We ran WC on Mg2SeS (space group P-4m2) and found that its atomic volume is 24 A^3/atom.
We ran HSE06 hybrid DFT on substitutional Au on the Ag site in Ca3Ag3As2Sb (space group No. 157) (1 out of 18) and found that its substitution energy E_sub is -0.1 eV.
When YCuIn (10-10) (space group No. 189) (19.3 Å thick film) is calculated with r2SCAN+D3(BJ)-ATM, the workfunction is 3.3 eV.
We ran HISS+SOC on a neutral Au-on-As antisite in Sr2Au2PAs (space group P-6m2) (24-atom cell) and found that its calculated gap between the highest occupied and lowest unoccupied levels is 0.000 eV.
We ran DFT-LDA on Ag3Al (space group No. 12) and found that its calculated energy gap is 0.0 eV.
We ran DFT (PBEsol) on MgAuO2 (space group No. 65) and found that its Debye temperature from elastic constants is 367.6 K.
We ran r2SCAN meta-GGA on PtSnMoS6 (space group No. 149) (remark: doubtful: the gap is so narrow that the bands may be inverted) and found that its effective mass of electrons is 0.76 mₑ.
We ran SOGGA on a neutral Pt vacancy (next to 8 Ni and 4 Pt) in Fe2Pt5Ni5 (space group C2/m) (36-atom cell) and found that its density of states within about 0.4 eV of the Fermi energy is 1.215 states/eV per atom, its near-E_F spin polarization is -39.03 %, its M_tot per cell is 32.96 μ_B and its maximum local spin moment is 3.008 μ_B.
We ran HSE06 hybrid DFT on FeSeS (001) (space group No. 198) (5.5 Å thick film) and found that its electron affinity χ is 3.3 eV.
We ran HSE06 hybrid DFT on Hf2TaNbGe2 (100) (space group No. 71) (5.7 Å thick film) (remark: doubtful: it includes the strain energy of another functional's geometry) and found that its γ_surf is 2.5 J/m^2.
We ran SCAN+rVV10 on Nb4TeSe3S4 (space group No. 6) (remark: doubtful: it includes the strain energy of another functional's geometry) and found that its enthalpy of formation is -1.0 eV atom⁻¹.
When a neutral Ba vacancy in Ba2LaTi2O7 (space group No. 139) (supercell of 24 atoms) is calculated with DFT (PBEsol), the density of states within about 0.4 eV of the Fermi energy is 0.000 states/eV per atom.